DFT results

low-density a-InGaZnO4 (ρ = 4.75 g/cm³), In atom (bonded to 5 O at 2.06 to 2.26 Å), defect-free, melt-quenched sample 6
functional: DFT-r2SCAN
remark: such values missed their lab check, which had only other elements; a learned potential made the glass
quadrupole coupling C_Q of ¹¹⁵In: 318 MHz
field-gradient asymmetry η: 0.89